Simulation summary

compound & symmetry & system & method & thermopower at 600 K for a doping level of 1e+18 cm⁻³ [μV/K] & thermopower at 600 K for a doping level of 1e+19 cm⁻³ [μV/K] & thermopower at 600 K for a doping level of 1e+20 cm⁻³ [μV/K] \\
\hline
MgCd$_4$Te$_5$ & I$\bar{4}$m2, tetragonal & conduction electrons & r²SCAN with spin–orbit coupling & -314 & -140 & -41 \\
Cd$_2$ZnO$_3$ & Imm2, orthorhombic & conduction electrons & HSE06 with spin–orbit coupling & -367 & -182 & -59 \\